## O interstitial near the amorphous Al₂O₃/amorphous In₃GaZn₂O₈ interface, 5.0 Å into the amorphous Al2O3 from interface 2, bonded to 2 Al + 1 O at charge 0, bonded to 3 Al at charge -2
HISS results
remark: one site in one model; shallow levels aren't counted; its depth differs with its charge
lowest-formation-energy charge state with the Fermi level at the valence band edge of amorphous In₃GaZn₂O₈: 0.00 e
equilibrium charge state at EF = EC in a-In₃GaZn₂O₈: -2 e